[HSE06 (partly with r²SCAN force constants) + T-matrix and Boltzmann transport] α-Al2O3 (space group R-3c), point defect C_O, charge +4, C relaxed off the site, like an interstitial beside a vacancy, no free-carrier scattering, 1e20 defects/cm³, averaged over directions (remark: the same calculation in r2SCAN missed its lab check on dopants that give free carriers; the defect's scattering is probably a little low): drop in κ_lat at T = 300 K = 35 %, added lattice thermal resistivity Δ(1/κ_L) at 300 K = 14 m K/kW
[r²SCAN + T-matrix and Boltzmann transport] 4H-SiC, point defect Co_Si, 4H polytype, hexagonal (h) Si site, charge -2, 3 unpaired electrons, no free-carrier scattering, 1e20 defects/cm³, averaged over directions (remark: this method missed its lab check on dopants that give free carriers; the defect's scattering is probably a little low; leaves out scattering by the defect's spin or reorientation): drop in κ_lat at T = 300 K = 51 %, added lattice thermal resistivity Δ(1/κ_L) at 300 K = 2.4 m K/kW